First-principles data

Calculations on TbY4N5 (I4/mmm) with r2SCAN shifted to the HSE06 gap (remark: 4f levels left out) yield a calculated absorption onset energy minus bandgap of 0.36 eV, a lowest photon energy with direct absorption coefficient α_dir ≥ 10 μm⁻¹ of 1.54 eV, an optical absorption coefficient for vertical transitions at a wavelength of 589 nm of 19 per μm and an ideal PCE at 0.5 μm absorber thickness (direct transitions only) of 24.1 %.